Calculations on Ta3W2 (I4/mmm, no. 139) with r2SCAN+SOC (remark: doubtful: it includes the strain energy of another functional's geometry) yield an E_form of -0.07 eV per atom.
With SCAN, we obtain for NaTaSe2 (P-6m2) (remark: doubtful: it includes the strain energy of another functional's geometry) an E_form of -1.00 eV per atom.
With PBEsol, we obtain for ZrNi6P4 (P-6m2, no. 187) an E_form of -0.75 eV per atom.
With PET-MAD-S 1.6 (machine-learned potential), we obtain for MgPtTe (F-43m, no. 216) an E_form of -0.73 eV per atom.
Calculations on HfSn2SSe5 (P3m1, no. 156) with PBEsol (remark: doubtful: it includes the strain energy of another functional's geometry) yield an E_form of -0.68 eV per atom.
With PBEsol, we obtain for Zr6RuIn2 (P-62m) an E_form of -0.33 eV per atom.
Calculations on Ca2NF (R-3m) with PBEsol yield an E_form of -2.11 eV per atom.
Calculations on Zr3Co2In3 (P-62m, no. 189) with BLYP (remark: doubtful: it includes the strain energy of another functional's geometry) yield an E_form of -0.25 eV per atom.
With PET-MAD-S 1.6 (machine-learned potential), we obtain for Pb2SiC3 (P3m1, no. 156) an E_form of 1.18 eV per atom.
Calculations on PdCuSi2 (P4/mmm, no. 123) with RPA@r2SCAN yield an E_form of 0.06 eV per atom.
With MACE-MPA-0 (machine-learned potential), we obtain for HfFeIrTl (F-43m, no. 216) an E_form of -0.11 eV per atom.
With PET-MAD-S 1.6 (machine-learned potential), we obtain for Cd7ZnTe8 (P3m1, no. 156) an E_form of -0.57 eV per atom.